{"compound": "SnPtS4 (tin platinum sulfide)", "space_group": "P-4m2, #115", "system": "+3% uniaxial deformation along [001], cell otherwise fixed", "method": "hybrid DFT (HSE06)", "calculated direct band gap [eV]": 2.444, "energy difference ΔE with respect to the unstrained lattice [meV atom⁻¹]": 5.010, "applied uniaxial stress (σ > 0 for tension) [GPa]": 2.350}
{"compound": "RbAlP (rubidium aluminum phosphide)", "space_group": "C2/m, #12", "method": "HLE17", "calculated direct band gap [eV]": 1.881}